{"formula": "rutile GeO₂", "sg": "P4₂/mnm, No. 136", "case": "oxygen monovacancy (V_O), zero net charge", "xc": "DFT (PBEsol)", "remark": "a lower structure may have been missed; this charge state may not be the stable one", "distance from the vacant site to Ge (the 2 nearest Ge) [Å]": 1.80, "distance from the vacant site to Ge (the 3rd nearest Ge) [Å]": 2.06, "distance from the vacant site to O (the nearest O) [Å]": 2.52}